Computed values

Formula; Symmetry; Theory; Result
Nb4MnRu5; C2/m; r²SCAN; "electric field gradient V_zz at Mn -2.11 ×10²¹ V/m²; EFG asymmetry (Mn) 0.51; magnitude of the Mn quadrupole coupling constant 16.8 MHz; position of the highest-frequency peak in the manganese NQR spectrum 4.82 MHz"
AuGe; Fddd; r²SCAN; "electric field gradient V_zz at Ge 3.87 ×10²¹ V/m²; EFG asymmetry (Ge) 0.36; magnitude of the Ge quadrupole coupling constant 18.4 MHz; position of the highest-frequency peak in the germanium NQR spectrum 3.03 MHz"
CrCdNaCl6; P-31c; r²SCAN+U+rVV10; "electric field gradient V_zz at Cr -0.075 ×10²¹ V/m²; EFG asymmetry (Cr) 0.07; magnitude of the Cr quadrupole coupling constant 0.271 MHz; position of the highest-frequency peak in the chromium NQR spectrum 0.136 MHz; electric field gradient V_zz at Cl -11.0 ×10²¹ V/m²; EFG asymmetry (Cl) 0.83"
GaInAsP; R3m; r²SCAN+rVV10; "electric field gradient V_zz at In -0.36 ×10²¹ V/m²; EFG asymmetry (In) 0.00; magnitude of the In quadrupole coupling constant 6.81 MHz; position of the highest-frequency peak in the indium NQR spectrum 1.14 MHz; electric field gradient V_zz at Ga -0.67 ×10²¹ V/m²; EFG asymmetry (Ga) 0.00"